V_O + N near the interface of m-HfO₂(001) on amorphous SiO₂, at a depth of 0.6 Å in amorphous SiO₂ from interface 1 by HISS (remark: one site in one model; the defect moves or rebonds away from this site; includes a wider rearrangement of the stack; the same calculation in HSE06 missed its lab check) -> Et − EV (+1/-1, m-HfO₂) 3.40 eV